First-principles data

At the r2SCAN level, monoclinic Ca$_{3}$Au$_{3}$Sn intermetallic (C2/m, no. 12) shows a worst-axis resistivity scaling figure of merit ρ$_{0}$ × λ of 55.4 ×10⁻¹⁶ Ω m². At the r2SCAN+rVV10 level, tetragonal Tl$_{2}$GeI$_{2}$Cl$_{2}$ (I4/mmm, no. 139) shows an energy spacing of the two uppermost valence bands of 1.83 eV. At the HSE06 level, NaLi2Np3Se6 (C2/m) shows a calculated E$_{g}$ (direct) of 1.47 eV. According to HSE06, cubic strontium palladium hafnium oxide Sr$_{2}$PdHfO$_{6}$ (Fm$\bar{3}$m, no. 225) has a calculated energy gap of 3.2 eV. According to r2SCAN, orthorhombic hafnium iridium nitride Hf$_{6}$IrN$_{4}$ (Cmcm, no. 63) has an E$_{form}$ of -1.6 eV atom⁻¹. At the r2SCAN level, triclinic strontium protactinium oxide Sr$_{5}$Pa$_{5}$O$_{18}$ (P$\bar{1}$, no. 2) shows an average Bader charge of Sr of 1.64 e, an average Bader charge of Pa of 2.94 e and an average Bader charge of O of -1.27 e. At the r2SCAN+rVV10 level, NaAgSnBr4 (Imma) shows an energy spacing of the two uppermost valence bands of 0.04 eV. According to r2SCAN, Sc4Ni2PdZn (R-3m) has an electric field gradient V$_{zz}$ at Ni of 0.39 ×10²¹ V/m², an asymmetry parameter η of the Ni EFG tensor of 0.00, a magnitude of C$_{Q}$(Ni) of 1.54 MHz, a highest nuclear quadrupole resonance frequency of nickel of 0.768 MHz, an electric field gradient V$_{zz}$ at Pd of -0.46 ×10²¹ V/m² and an asymmetry parameter η of the Pd EFG tensor of 0.00. At the r2SCAN level, triclinic strontium rhodium zirconium oxide Sr$_{2}$RhZrO$_{6}$ (P$\bar{1}$, no. 2) shows a Curie temperature of 248 K, a T$_{MF}$ of 322 K, a paramagnetic Curie–Weiss temperature of 322 K and a spin wave (SW) bandwidth W$_{SW}$ of 233 meV. At the r2SCAN level, PuNi3-type NdIr$_{3}$ shows a per-atom electron population of the occupied Nd(5d) states of 2.2, an occupied Nd 5d band centre relative to E$_{F}$ of -2.84 eV, a per-atom electron population of the occupied Ir(5d) states of 7.9 and an occupied Ir 5d band centre relative to E$_{F}$ of -3.03 eV. According to r2SCAN, C14 Laves phase GdOs$_{2}$ has a bulk modulus B$_{0}$ of 216 GPa. According to r2SCAN, trigonal ordered Cd$_{0.25}$Zn$_{0.75}$O (P3m1, no. 156) has a bulk modulus B$_{0}$ of 134 GPa. According to r2SCAN, tetragonal Nb$_{4}$MnRh$_{5}$ intermetallic (P4/mmm, no. 123) has a shear modulus μ of 80.1 GPa, a modulus of elasticity in tension of 214 GPa, a negative ratio of transverse to axial strain of 0.34, a D$_{calc}$ of 10.2 g/cm3, a B of 217 GPa and an A^U of 0.89. At the r2SCAN shifted to the HSE06 gap level, tetragonal TbSb$_{2}$O$_{4}$Cl (P4/mmm, no. 123) (remark: 4f levels left out) shows a calculated absorption onset relative to the band gap of 0.81 eV, an energy at which direct absorption first reaches 10 per micrometre of 3.95 eV, an α$_{dir}$(589 nm) of 0.00 per μm and a photovoltaic efficiency limit of a 0.5 μm film from direct optical transitions of 7.3 %. At the r2SCAN+rVV10 level, rhombohedral MgTeO$_{3}$·6H$_{2}$O (R3, no. 146) shows a bulk modulus B$_{0}$ of 37 GPa. According to HSE06, K2Mg5Pb3 (I4/mmm) has a calculated energy gap of 0.0 eV. At the r2SCAN level, tetragonal V$_{5}$Mo$_{4}$Pd intermetallic (P4/mmm, no. 123) shows an electric field gradient V$_{zz}$ at Pd of -4.04 ×10²¹ V/m², an asymmetry parameter η of the Pd EFG tensor of 0.00, a magnitude of C$_{Q}$(Pd) of 64.5 MHz and a highest nuclear quadrupole resonance frequency of palladium of 19.4 MHz. According to r2SCAN, monoclinic TaAu$_{5}$ intermetallic (C2/m, no. 12) has an E$_{form}$ of 0.0 eV atom⁻¹. At the r2SCAN level, orthorhombic YMnGa$_{4}$ intermetallic (Cmcm, no. 63) shows a Drude plasma frequency of 3.45 eV, an RMS Fermi velocity of 4.40 ×10⁵ m/s, an electrical resistivity times electron MFP of 19.8 ×10⁻¹⁶ Ω m², a ħω_p,min of 2.71 eV, a maximum plasma frequency of 4.26 eV and a ρλ product along the best axis of 13.6 ×10⁻¹⁶ Ω m². According to r2SCAN, tetragonal YPtAl$_{3}$ intermetallic (I4mm, no. 107) has an average interband contribution to Im(ε) in the 800–2500 nm range of 36. At the r2SCAN level, Hf2AgIn (P4/mmm) shows a Drude plasma frequency of 4.58 eV, an RMS Fermi velocity of 4.79 ×10⁵ m/s, an electrical resistivity times electron MFP of 12.1 ×10⁻¹⁶ Ω m², a ħω_p,min of 3.84 eV, a maximum plasma frequency of 4.91 eV and a ρλ product along the best axis of 10.2 ×10⁻¹⁶ Ω m². At the r2SCAN+rVV10 level, tetragonal Y$_{3}$Te$_{2}$S (I4/mmm, no. 139) shows an unscreened Drude plasma energy of 3.89 eV, a smallest eigenvalue of the unscreened plasma frequency tensor of 0.99 eV, an energy of the lowest plasmon mode of 2.24 eV, a photon-energy span of the clear window above the plasmon of 0.00 eV, a −ε$_{1}$/ε$_{2}$ at 633 nm of 0.39 and a solar absorptivity of the opaque material of 46 %. At the r2SCAN level, monoclinic ZnWO$_{4}$ (zinc tungsten oxide) (P2$_{1}$/c, no. 14) shows a C$_{11}$ of 258 GPa, a C$_{12}$ of 130 GPa, a C$_{13}$ of 136 GPa, a C$_{22}$ of 236 GPa, a C$_{23}$ of 170 GPa and a C$_{33}$ of 329 GPa. At the r2SCAN level, monoclinic ZrO(SO$_{4}$) (zirconyl sulphate) (C2/c, no. 15) shows an electron effective mass m$_{n}$* (density of states) of 7.4 mₑ, a N$_{c}$ at room temperature of 5e+20 cm⁻³, a gap to the next-higher conduction band of 0.00 eV, a hole effective mass of 5.4 mₑ, a hole DOS mass m$_{dh}$ of 9.4 mₑ and a N$_{v}$ at room temperature of 7.2e+20 cm⁻³. At the r2SCAN level, AgAu4Sn (C2/m) shows a C$_{11}$ of 159 GPa, a C$_{12}$ of 116 GPa, a C$_{13}$ of 95.7 GPa, a C$_{22}$ of 149 GPa, a C$_{23}$ of 102 GPa and a C$_{33}$ of 156 GPa. At the r2SCAN level, orthorhombic Ca$_{2}$RhZn intermetallic (Amm2, no. 38) shows a real relative permittivity (n² − k²) at 633 nm of -4.8 and an optical dielectric constant (imaginary part, 633 nm) of 13. At the r2SCAN+rVV10 shifted to the HSE06 gap level, hexagonal rubidium barium antimonide RbBaSb (P6$_{3}$/mmc, no. 194) shows an ordinary index n$_{o}$ at 589 nm (E ⊥ c) of 3.40 and a refractive index at 589 nm for light polarized along c of 3.36. According to HSE06, monoclinic Li$_{3}$BN$_{2}$ (lithium boronitride) (P2$_{1}$/c, no. 14) has a calculated E$_{g}$ (direct) of 4.81 eV and a calculated energy gap including spin-orbit interaction of 4.70 eV. At the HSE06 level, orthorhombic barium magnesium phosphide Ba$_{2}$MgP$_{2}$ (Ibam, no. 72) shows a calculated E$_{g}$ (direct) of 1.26 eV and a calculated energy gap including spin-orbit interaction of 1.26 eV. According to r2SCAN, cubic Ca$_{12}$Cu$_{6}$Ga intermetallic (Im$\bar{3}$, no. 204) has a N_3d(E$_{F}$) of Ca in states/(eV·Ca atom) of 0.62, a N_3d(E$_{F}$) of Cu in states/(eV·Cu atom) of 0.051, a N_4s(E$_{F}$) of Ga in states/(eV·Ga atom) of 0.005 and a N_4p(E$_{F}$) of Ga in states/(eV·Ga atom) of 1.23. According to r2SCAN+rVV10 shifted to the HSE06 gap, tetragonal magnesium manganese selenide MgMnSe$_{2}$ (P$\bar{4}$m2, no. 115) has an energy at which direct absorption first reaches 1 per micrometre of 3.55 eV, a calculated absorption onset relative to the band gap of 0.04 eV, an energy at which direct absorption first reaches 10 per micrometre of 3.86 eV, an α$_{dir}$(589 nm) of 0.00 per μm and a photovoltaic efficiency limit of a 0.5 μm film from direct optical transitions of 1.1 %. According to r2SCAN+rVV10 shifted to the HSE06 gap, monoclinic thorium sulfide ThS$_{3}$ (P2$_{1}$/m, no. 11) has an energy at which direct absorption first reaches 1 per micrometre of 3.34 eV, a calculated absorption onset relative to the band gap of 0.50 eV, an energy at which direct absorption first reaches 10 per micrometre of 3.82 eV, an α$_{dir}$(589 nm) of 0.00 per μm and a photovoltaic efficiency limit of a 0.5 μm film from direct optical transitions of 2.4 %.